First-principles data

Q: What does DFT-PBEsol give for tetragonal GdAu₂Si₂ [P4/nmm]?
A: The calculated band gap is 0.0 eV.

Q: What does DFT-HSE06 give for trigonal Cd₂Hg₂SeTe₃ [P3m1]?
A: The calculated band gap is 0.3 eV.

Q: What does DFT-HSE06 give for orthorhombic PbTiO₃ [Amm2]?
A: The calculated band gap is 3.1 eV.

Q: What does MGGAC give for HgInTeI [P3m1] (+1.6% biaxial strain in the (0001) plane, other dimensions held)?
A: The calculated band gap is 1.5 eV.

Q: What does DFT-PBEsol give for rhombohedral Pb₂Hg₅SeTe₆ [R3m]?
A: The calculated band gap is 0.0 eV.

Q: What does DFT-HSE06 give for trigonal GeSi₁₀C₅ [P3m1] (under 16 GPa pressure)?
A: The calculated band gap is 0.0 eV.

Q: What does DFT-PBEsol give for tetragonal Cu₂NiSn [P4/mmm] (under uniaxial strain of -4.5% in the [110] direction, other dimensions fixed)?
A: The calculated band gap is 0.0 eV.

Task: estimate the DFT-PBEsol result for tetragonal MgPbZn₂Se₄ [I4̄2m] (cell parameters taken from MgCdZn₂Se₄).
Answer: calculated band gap 0.9 eV

Task: estimate the DFT-r2SCAN result for cubic Sc₄NiPt₃Cu₄Sn₄ [P4̄3m] ((001) in-plane biaxial strain of +2%).
Answer: calculated band gap 0.0 eV

Task: estimate the DFT-HSE06 result for EuPd3B [Pm-3m].
Answer: calculated band gap 0.0 eV

Task: estimate the DFT-HSE06 result for BaPdP2 [Cmcm].
Answer: calculated band gap 0.0 eV

Q: What does DD-RSH-CAM give for monoclinic Na₅NpO₆ [C2/m] ((100) in-plane biaxial strain of +0.75%)?
A: The calculated band gap is 5.6 eV.